Calculated properties

cubic strontium oxide (100) on top of rhombohedral gallium oxide (01-12) by r2SCAN+rVV10 → work of separation 2.37 J m-2, minimum interfacial distance 2.04 Å, interfacial dipole energy -3.06 eV
tetragonal ruthenium dioxide (110) on a tetragonal Ag2BaGeS4(001) substrate by r2SCAN+rVV10 with HSE06 band edges (remark: this method failed a lab check: a barrier's change between two metals on one substrate) → Schottky barrier height for electrons 1.29 eV, Schottky barrier height for holes 0.337 eV